With hybrid DFT (HSE06), we obtain for the point defect Re_Zn in Zn4SeS3 (P-43m) (atomically ordered alloy) a distance from the Re atom to its nearest neighbour, S (charge 0) of 2.41 Å, a displacement of the Re atom from the lattice site (charge 0) of 0.23 Å, a distance from the Re atom to its nearest neighbour, S (charge -1) of 2.37 Å and a displacement of the Re atom from the lattice site (charge -1) of 0.54 Å.